PBEsol on HSE06 geometries gives C on Si's site next to interstitial Co in diamond cubic Si (Fd-3m) (charge 0, spin 1/2, about C2v symmetry, nucleus: Si with 4 Si at 2.35 to 2.40 Å and 1 Co at 2.50 Å, 2.5 Å from the atom with the most spin) (remark: the isotropic part lacks core polarization) an isotropic hyperfine constant a(²⁹Si) of -0.06 MHz and a ²⁹Si anisotropic hyperfine parameter b (with A∥ = a + 2b) of 0.71 MHz. optB88-vdW//rev-vdW-DF2 gives the reaction Ru(EtCp)2(g) + 37 O3(g) → Ru(s) + 14 CO2(g) + 37 O2(g) + 9 H2O(g) (remark: this method missed its lab check, putting depositions too far uphill) a reaction energy without zero-point or thermal corrections of -126.61 eV, a reaction Gibbs energy at 200 °C with all gaseous species at partial pressures of 1 bar of -141.29 eV, a reaction Gibbs energy at 300 °C with all gaseous species at partial pressures of 1 bar of -144.48 eV and a reaction Gibbs energy at 400 °C with all gaseous species at partial pressures of 1 bar of -147.59 eV. transition-state theory on r2SCAN+rVV10 gives RuO4 adsorbed on a full inhibitor layer of butanethiol (bound by BuSH → C4H9S* + ½ H2; 6.1 per nm²), less one molecule per cell, on bare copper(111) (1.48 nm² slab cell, gas phase at 10 Pa) (remark: not checked against measurements; with estimated vibrations) a log10(equilibrium coverage) of the molecularly adsorbed species at 250 °C, as a fraction of sites and with reactions neglected of 0.0. PBE0-D3(BJ)/SMD//B3LYP-D4 gives H3PO4-mediated In–O bond scission in the In2O3 model cluster In(OH)2(H2O)-OIn(OH)2(H2O) in water (3 additional explicit waters, etchant concentration 1 mol/L, via initial coordination of the entering group to the metal) (remark: this method missed its lab check; the metal has fewer neighbors than in many solids, so may react far more easily than its film; the metal may hold too few waters; ωB97M-V's barriers on metals are below measured ones; forms with a further bridge, which can be much lower, were left out) an activation free energy at 25 °C (largest rise from the reactants or any earlier minimum) of 28.5 kJ mol⁻¹ and a base-10 logarithm of the per-bond Eyring rate in s⁻¹ at 25 °C and an etchant concentration of 1 mol L⁻¹ of 7.8. HSE06 on r2SCAN geometries predicts that a Ga atom (bonded to 4 O; 3.96 Å from the defect) at an O vacancy (charge 0; the missing O was bonded to 3 In and 1 Zn; nearest metals Zn at 1.7 Å, In at 1.8 Å, In at 2.6 Å, In at 3.1 Å and In at 3.3 Å) in amorphous InGaZnO4 cooled from the melt at 3 K/ps (remark: such values missed their lab check; a learned potential made the glass) has a ⁷¹Ga quadrupolar coupling constant C_Q of -14.8 MHz. PBE0-D3(BJ)//ωB97X-D3(BJ) gives gaseous SiHF2 (name: difluorosilyl radical) an adiabatic ionization energy of 8.51 eV. rev-vdW-DF2//r2SCAN+rVV10 predicts that the reaction [C4H12NSi]* + Ru(chd)(CO)3 → [C4H12NSi]Ru(chd)(CO)2* + CO (Ru(chd)(CO)3 = tricarbonyl(1,3-cyclohexadiene)ruthenium) at a full inhibitor layer of bis(dimethylamino)dimethylsilane (bound by SiMe2(NMe2)2 + H* → SiC4H12N* + C2H7N; 0.7 per nm²) on methylated a-SiO2 (SiOCH model) with 2.8 Si-CH3 and 1.4 OH per nm² (supercell area of 1.45 nm²) (remark: not checked against measurements; an unconfirmed saddle; one patch of a glass that a learned potential made; the slab may have a lower form) has a transition-state energy relative to the separated reactants of 1.31 eV and an activation barrier relative to the adsorbed state of 1.87 eV. ωB97M(2)//PBE0-D3(BJ) predicts that the gas-phase reaction [Hf(NEtMe)4]2 → 2 Hf(NEtMe)4 (remark: not checked against measurements) has a dissociation enthalpy (T = 298 K) of 66.8 kJ mol⁻¹. r2SCAN+rVV10 gives the reaction N2H4(g) → NH2* + NH2* (dissociative adsorption; NH2 goes to the Ga rest atom and NH2 to the Ga adatom) at an adatom and the nearest rest atom (bare Ga and bare Ga) on clean GaN(0001)-2×2 with Ga adatoms (1.05 nm² cell) a shorter of the two new N-Ga bond distances in the product of 1.85 Å and a length of the longer of the two newly formed N–Ga bonds in the product of 1.95 Å. PBE0-D3(BJ)//ωB97X-D3(BJ) gives gaseous AsFBr2 (name: dibromofluoroarsine) (remark: not checked against measurements) an adiabatic ionization energy of 10.17 eV, an EA_vert of 0.40 eV, an electron affinity (adiabatic) of 1.87 eV and a vertical detachment energy of the anion of 3.75 eV. r2SCAN+rVV10 gives the band of the bend of OH bonded to two Al (the highest in wavenumber of 3 such; 8 modes per cell) at the reacting site before the step O-H* + HfI4 → O-HfI3* + HI on OH-terminated α-Al2O3(0001) with 15.3 bridging OH nm⁻² (simulation cell of 1.4 nm²) (remark: such values missed their lab check in r2SCAN+rVV10) a position of the band's lowest-lying mode in the harmonic approximation of 876 cm-1, a harmonic frequency ω of the band's highest-frequency mode of 973 cm-1, a harmonic wavenumber ν̃ probed by a surface-normal electric field of 942 cm-1 and a harmonic IR band position for light polarized parallel to the surface of 922 cm-1. RPBE//rev-vdW-DF2 predicts that splitting of CHCHCCCH* into CHCHC* + CHC* on the mixed nickel/silicon-terminated NiSi(111) surface (remark: no saddle was found on the path) has an energy barrier of the proposed pathway from the adsorbed reactant of 1.82 eV. HSE06-D3(BJ)//r2SCAN+rVV10 predicts that the reaction O-[C5H13O2Si]* + Hf(NMe2)4 → O-Hf(NMe2)3* + [C5H13O2Si]NMe2 (Hf(NMe2)4 = tetrakis(dimethylamido)hafnium) at a full inhibitor layer of trimethoxy(propyl)silane (bound by Si(nPr)(OMe)3 + H* → SiC5H13O2* + CH4O; 2.0 per nm²), less one molecule per cell, on a-WO3 surface (4.1 OH nm⁻²) representing the native oxide of tungsten (supercell area of 1.46 nm²) (remark: not checked against measurements; one patch of a glass that a learned potential made; the separated products may be too high) has a net reaction energy with reactants and products at infinite separation of -0.53 eV. PBEsol + non-self-consistent spin-orbit coupling on rescaled r2SCAN geometries gives a free-standing 0.63 nm diameter [001] nanowire of MoSi2 (I4/mmm) (18 atoms per repeat, as Mo6Si12, 300 K, current along the wire) (remark: not checked against measurements) a ballistic conductance of 4.29 G₀, a Sharvin conductance per unit area of 1.09 ×10¹⁵ S/m², a ballistic conductance per unit area normalised by its bulk value of 7.74 and a conductivity relative to bulk at the same constant relaxation time of 4.79. LAK on r2SCAN geometries gives an O atom (bonded to 3 In and 1 Zn; 3.63 Å from the defect) at an O vacancy (charge +2; the missing O was bonded to 1 In and 4 Zn; nearest metals Zn at 2.0 Å, Zn at 2.0 Å, In at 2.3 Å, Zn at 2.8 Å and Zn at 2.9 Å) in non-crystalline In-Zn oxide of metal composition In:Zn = 1:3 (remark: such values missed their lab check; a learned potential made the glass; the sign means little, as η is near 1) a ¹⁷O quadrupolar coupling constant C_Q of -1.44 MHz. PBE0-D3(BJ)/SMD//B3LYP-D4 predicts that the solution-phase reaction H2O2 + Ga(OH)2(OGaF(OH)(H2O))(H2O) → GaF(OH)(OOH)(H2O) + Ga(OH)3(H2O) (H2O solvent) (un-ionized molecules at 1 M in pure water, without explicit solvation) (remark: checked against only a few measurements) has a free energy of reaction ΔGr (T = 25 °C) of 54.6 kJ mol⁻¹. LDA gives wz-GaN:Ca,Si with 25% Ca and 25% Si as percentages of all cation sites (zero external stress, random alloy modelled by one Ga24Ca12Si12N48 SQS) (remark: not checked against measurements) a longitudinal acoustic velocity along c (open circuit) of 7.65 km s⁻¹. GGA-PBEsol gives the bcc Mo(110) / P-3m1 Pt2Al3(11-20) junction (listed from the bottom up, matched at 11:2 surface cells, strained by up to 0.6%, each crystal's close-packed rows turned from the last one's by 9°) (remark: the same calculation in r2SCAN missed its lab check; an idealized interface) a Mo/Pt2Al3 work of adhesion, Mo lower and Pt2Al3 upper of 3.39 J/m2. r2SCAN+rVV10 predicts that the reaction Si-CH3 + NH3 → Si-NH2 + CH4 of one molecule with one Si-CH3 bond in OSG (SiCOH) with one methyl group per Si atom (modeled as Si22C22O33H66) (final state of the reaction at one representative bond, initial d(Si–C) = 1.84 Å, attacked Si bound to 3 O + 1 C, leaving C to 3 H + 1 Si, initial angles to the bond at C = 109°, 111°, 113°) (remark: the glass is a bond-switching model) has an attacked-Si Bader charge of 3.22 e and an atoms-in-molecules (AIM) net charge of the molecule's nitrogen of -1.62 e. transition-state theory on RPBE//r2SCAN+rVV10 predicts that the reaction PH2* → PH* + H* (decomposition of an adsorbed fragment; the group's H moves to a surface Ge atom that is two bonds from its site, and its P atom bonds to a surface Ge atom that is two bonds from its site) at the two atoms of one dimer (Ge-PH2 and Ge-H) on otherwise clean Ge(001)-2×1 with its in-plane lattice constant strained by −1.5% (surface supercell of 2.48 nm²) (remark: r2SCAN+rVV10 missed its lab check on barriers; a state with two lone dangling bonds may have a lower, spin-polarized form; its electronic state is in doubt; the path was followed in a higher electronic state) has a log10 of the rate constant in s⁻¹ at 300 °C of 1.9, a log10 of the rate constant in s⁻¹ at 400 °C of 3.5 and a log10 of the rate constant in s⁻¹ at 500 °C of 4.8. HSE06-D3(BJ)//r2SCAN+rVV10 gives the etch step *HfF4 + HCl(g) → *HfF4-Cl + H (on 1 O) (HCl splitting its H-Cl bond) on fluorinated monoclinic HfO2(-111), with 18.3 F per nm² (at a site where one Hf atom starts bonded to O at 1.96, O at 1.98, O at 2.22, F at 2.01, F at 2.05, F at 2.14, F at 2.34 Å, 1.31 nm² cell) (remark: not checked against measurements; the surface is metastable, as it has a lower form) an Ea from the adsorbed state of 1.17 eV, a transition-state energy relative to the separated reactants of 0.74 eV, an Ea,rev of 0.08 eV and an overall activation energy, taken as the largest climb from any state to a later one of 1.17 eV. rev-vdW-DF2//r2SCAN+rVV10 gives the reaction AlMe2(OiPr) → AlC4H10O* + CH3* (AlMe2(OiPr) = isopropoxodimethylaluminium) at a full inhibitor layer of bis(dimethylamino)dimethylsilane (bound by SiMe2(NMe2)2 → SiC4H12N* + C2H6N*; 1.3 per nm²) on bare W(110) (1.48 nm² cell) (remark: not checked against measurements; from a constrained structure, not a true saddle; the top may be a constrained point on the way into the layer) a transition-state energy relative to the separated reactants of 0.31 eV and an ETS(inhibited) − ETS(uninhibited), each at its best site of 2.86 eV. LDA predicts that polar orthorhombic (Pca21) Hf0.5Zr0.5O2 with Ba on 3.12% of the cation sites and compensating vacancies on 1.56% of the O sites (stress-free, one quasi-random Zr16Hf15BaO63 cell, single domain, axis 1 the long one and 3 along the polarization as counted from fluorite) (remark: not checked against measurements) has an elastic stiffness coefficient c11 (Voigt notation) of 393 GPa, an elastic stiffness coefficient c22 (Voigt notation) of 366 GPa, an elastic stiffness coefficient c33 (Voigt notation) of 363 GPa, an elastic stiffness coefficient c23 (Voigt notation) of 123 GPa, an elastic stiffness coefficient c13 (Voigt notation) of 125 GPa and an elastic stiffness coefficient c12 (Voigt notation) of 155 GPa. LC-ωPBE-D3(BJ)/SMD//B3LYP-D4 gives F⁻-induced Si–Ge bond scission in the SiGe model cluster SiH3-GeH3 in water (extra explicit waters: 3, etchant: 1 M, mechanism: associative) (remark: this method missed its lab check; the change with temperature is unreliable; ωB97M-V's barriers for Ge and SiGe are far above those from measured etch rates) a base-10 logarithm of the per-bond Eyring rate in s⁻¹ at 80 °C and an etchant concentration of 1 mol L⁻¹ of -1.8.